Task: estimate the HSE06+D3(BJ) result for C6N6O3 in P21 (+1.5% biaxial strain in the (001) plane) (remark: doubtful).
Answer: mh* (harmonic average over directions) 5.169 m_0

Q: What does DFT (PBEsol) give for CsF6KTe in No. 149 (under +3.6% shear between [0001] and [11-20])?
A: The strong optical absorption onset E_onset at 10 μm⁻¹ is 4.295 eV, the spectral reflectance at 589 nm is 5.592 %, the refractive index at a wavelength of 589 nm is 1.619, the k at 589 nm is 0.000, the refractive index at a wavelength of 193 nm is 1.639 and the k at 193 nm is 0.001.

Task: estimate the GFN1-xTB (tight binding) result for AlGa4NP4 in No. 160 (-3% (0001) biaxial strain).
Answer: V/N 19.6 Å³/atom

Task: estimate the AM05 result for Co5CuPt in No. 107 (remark: doubtful: it includes the strain energy of another functional's geometry).
Answer: ΔHf 0.06 eV per atom